Simulation summary

formula & symmetry & system & method & (018) surface energy (lowest-energy termination) [J/m²] & work function of the most stable (018) termination [eV] \\
\hline
rhombohedral Hf₃N₄Sr & No. 166 & face: (0 1 8) & DFT (r2SCAN) & 1.26 & 2.15 \\